First-principles data

Crystal & System & Functional & Result \\
\hline
gaseous Ag(hfac)(CO) & hfac: hexafluoroacetylacetonato & PBE0-D3(BJ) & Ag-O distance (centre to ligand) 2.185 Å; Ag-C distance (centre to ligand) 1.986 Å; intrinsic atomic orbital charge on the central Ag 0.77 e; Bader charge on the central Ag 0.72 e \\
gaseous Ag(dmae) & dmae: 2-dimethylaminoethoxo & PBE0-D3(BJ) & Ag-O distance (centre to ligand) 2.099 Å; Ag-N distance (centre to ligand) 2.436 Å; intrinsic atomic orbital charge on the central Ag 0.63 e; Bader charge on the central Ag 0.56 e \\
gaseous Ag(OH)⁻ & doublet, anion of: hydroxosilver & ωB97X-D3(BJ) & Ag-O distance 2.142 Å \\
gaseous Ag(O2CH)⁺ & doublet, cation of: (formato)silver & ωB97X-D3(BJ) & Ag-O distance (center to ligand) 2.372 Å; O-Ag-O angle 52 degrees \\